Calculated properties

Formula  System  Theory  Remark  Result
bare Si(100), with buckled dimers (p(2×2))  reaction BCl3 → BCl2* + Cl* (dissociative adsorption), 1.18 nm² cell  r²SCAN+rVV10  -  zero-point correction to the reaction energy (from the separated reactants to the product) 0.03 eV
otherwise clean Si(111)-(2×2) with adatoms  reaction H* + H* → H2(g) (recombinative desorption) at an adatom and the nearest rest atom (Ge-H and Ge-H), A = 1.54 nm² per surface cell  r²SCAN+rVV10  -  ZPE contribution to the reaction energy, taken to the separated products -0.14 eV
amorphous SiO2 with 4.1 Si-CH3 per nm²  etch step (*O)3Si(CH3) + HF(g) + H2O(g) → (*O)3SiF + CH4(g) + H2O(g) (HF replacing CH3, with H2O as the proton's relay), initial Si site coordination: 3 O at 1.62/1.64/1.67 Å + 1 C at 1.85 Å, A_cell = 1.45 nm²  r²SCAN+rVV10  may include the release of crowding strain; one patch of a glass that a learned potential made; one site of one small amorphous model  reaction ZPE change, ΔZPE_rxn (separated products minus separated reactants) 0.04 eV